Computed values

Calculations on a neutral vacant zirconium site (VZr) (next to 6 Al, 7 Au and 1 Ni) in Al2Au3NiZr2 (P3m1, no. 156) (pure-element reservoirs, 32-atom supercell) with r²SCAN-L (remark: doubtful: it includes the strain energy of another functional's geometry) yield a defect formation energy of 2.38 eV.